Simulation summary

Within r2SCAN+rVV10, a neutral S vacancy (site 7 of 7) in Nb3MoS7Se [R3m] (36-atom cell) is found to have a N(E) within ~0.4 eV of E_F of 0.486 states/eV per atom.
The (100) surface of YAgS2 [P2/m] (13.0 Å film) was studied in HSE, where its computed bandgap energy equals 3.08 eV.